Al2B2BaO7 (R32) | r²SCAN | median energy of optical transitions 12.53 eV
Al2Ni2Y (I4/mmm) | r²SCAN | heat of formation -0.60 eV atom⁻¹
Ga5Ti2(100) surface (P4/mbm), 13.6 Å film | PBEsol+D3(BJ)+SOC | vacuum work function 3.93 eV
La2Lu3O9Y (P3m1), Sc replacing Lu (Sc_Lu) (site 2 of 3), 1 in 9 | DD-PBE0 | theoretical largest E_g near the Fermi energy 5.959 eV | theoretical occupied-unoccupied gap 5.959 eV
AgPt (Pmmn) | OFR2 | density of states within about 0.4 eV of the Fermi energy 0.457 states/eV per atom
Rh5Zn, (101) thin film, about 10 Å thick ({331} on the underlying cubic axes) | HSE | theoretical energy band gap 0.00 eV
Al3Fe2Mn(101) surface (P4/mmm), 8.1 Å film | r²SCAN (remark: doubtful) | vacuum work function 4.18 eV
SnGe9Si2 (Cm) | r²SCAN0 | theoretical largest E_g near the Fermi energy 1.138 eV | theoretical occupied-unoccupied gap 1.138 eV
Cu3Se2Tl (C2/m) | HSE | minimum nearest-neighbour distance 2.387 angstrom
Sc2Zn2Al (P4/mbm), (100) surface, 10.1 Å film | r²SCAN | γ_surf 1.54 J/m^2
Al2Au6GaSr3Zn3 (F222) | GGA-PBEsol | density of states within about 0.4 eV of the Fermi energy 0.463 states/eV per atom | E_mix (ref. SrAu2ZnGa and SrAu2ZnAl, both I-4m2) -0.913 meV per atom
AuCZr3(110) surface (Cmcm), 12.9 Å film | r²SCAN+SOC | vacuum work function 3.12 eV
Zr3Ge2 (P4/mbm) | optB88-vdW | elastic modulus C33 183.6 GPa | elastic modulus C44 84.78 GPa | isotropic Poisson ratio (VRH) 0.244
CoP2SrV (I-4m2), Mn replacing Co (Mn_Co), 1 in 5 | r²SCAN | lattice parameter along the a axis 3.856 angstrom | c-axis lattice parameter 12.17 angstrom | average bond length at the dopant site (4 nearest neighbors) 2.373 angstrom | change in cell volume per atom 1.283 %
Y4In2O (P21/m) | r²SCAN | cell volume per atom 26.4 Å^3/atom
AgCu5Zn4 (P4/mmm) | SevenNet-0 (machine-learned potential) | bulk elastic modulus 110 GPa